First-principles data

VAu [No. 123] was studied in PBEsol (remark: not the ground state; doubtful; without LO-TO splitting), where its ω_max(Γ) equals 233 cm^-1.
SrCo2NiF8 [No. 10] was studied in MACE-MPA-0 (machine-learned potential) (remark: not the ground state; doubtful; without LO-TO splitting), where its ω_max(Γ) equals 455 cm^-1.
Within MACE-MPA-0 (machine-learned potential), InGa4Al2N7 [R3m] (remark: without LO-TO splitting) is found to have an ω_max(Γ) of 757 cm^-1.
Within r2SCAN+rVV10, C14H24N2NiO15P4 [No. 15] (remark: without LO-TO splitting) is found to have an ω_max(Γ) of 3445 cm^-1.
CdHg3MgSe5 [No. 44] was studied in PET-MAD-S 1.6 (machine-learned potential) (remark: without LO-TO splitting), where its ω_max(Γ) equals 286 cm^-1.
BaCaZnBi2 [No. 36] was studied in MACE-MPA-0 (machine-learned potential) (remark: without LO-TO splitting), where its ω_max(Γ) equals 192 cm^-1.
Within PET-OMat-S (machine-learned potential), YPd2Sb [P63/mmc] (remark: without LO-TO splitting) is found to have an ω_max(Γ) of 158 cm^-1.
Within PET-OMAD-S (machine-learned potential), Ba2Ag4Sn3As [No. 115] (remark: without LO-TO splitting) is found to have an ω_max(Γ) of 157 cm^-1.
Fe3Pt2 [P-3m1] was studied in EAM (force field) (remark: without LO-TO splitting), where its ω_max(Γ) equals 282 cm^-1.
Within r2SCAN, BaCdPt [No. 129] (remark: without LO-TO splitting) is found to have an ω_max(Γ) of 126 cm^-1.
Within PET-OMat-S (machine-learned potential), HfIr6Sn [P4/mmm] (remark: without LO-TO splitting) is found to have an ω_max(Γ) of 178 cm^-1.
Within HSE06, TaMoCo3Ni3 [No. 38] (remark: without LO-TO splitting) is found to have an ω_max(Γ) of 300 cm^-1.
Within LDA, MnAlPb [P4/nmm] (remark: doubtful; without LO-TO splitting) is found to have an ω_max(Γ) of 319 cm^-1.
SrCa3Ti4O12 [No. 38] was studied in MACE-MPA-0+D3(BJ) (machine-learned potential) (remark: without LO-TO splitting), where its ω_max(Γ) equals 824 cm^-1.
B7As3Bi4 [No. 160] was studied in PET-OMAD-S (machine-learned potential) (remark: without LO-TO splitting), where its ω_max(Γ) equals 664 cm^-1.
Co6RuNi [No. 25] was studied in MACE-MPA-0 (machine-learned potential) (remark: without LO-TO splitting), where its ω_max(Γ) equals 268 cm^-1.